According to DFT (PBEsol), orthorhombic Ga3Ag4Y2Si in Amm2, no. 38 has a heat of formation of -0.4 eV atom⁻¹.
According to SG4, tetragonal Sn3NiBa in I4mm, no. 107 (+1% (001) biaxial strain) has a density of electronic states g(E) within roughly 0.2 eV on either side of the Fermi level of 0.377 states/eV per atom, a strain energy E_s of 1.925 meV atom⁻¹ and an average in-plane normal stress (+ tensile, − compressive) of 1.165 GPa.
At the DFT (PBEsol) level, Au2Zn in Cmc21 (remark: without LO-TO splitting) shows a top zone-centre optical mode of 200 cm^-1.
According to HSE06 hybrid DFT, cubic AlCoRuZr in F-43m, no. 216 has a calculated lowest direct bandgap of 0.631 eV, an isotropic shear modulus μ (Hill approximation) of 125.9 GPa, a Young's modulus E in the Hill approximation of 312.0 GPa, an elastic modulus C11 of 369.6 GPa, an elastic modulus C12 of 113.9 GPa and an elastic modulus C44 of 124.6 GPa.
At the SevenNet-l3i5 (machine-learned potential) level, ScMnPt2 in I4/mmm (remark: without LO-TO splitting) shows a top zone-centre optical mode of 234 cm^-1.
According to PET-OMAD-S (machine-learned potential), tetragonal BiAg3Se4 in I-42m, no. 121 has a heat of formation of 0.0 eV atom⁻¹.
According to DFT (PBEsol), orthorhombic BaCO3 in Imm2, no. 44 has a lowest q = 0 optical phonon frequency ν_opt (minus sign if imaginary) of 67.56 cm^-1.
According to DFT (PBEsol), Nb2PtAl3 in Cmmm (remark: without LO-TO splitting) has a top zone-centre optical mode of 340 cm^-1.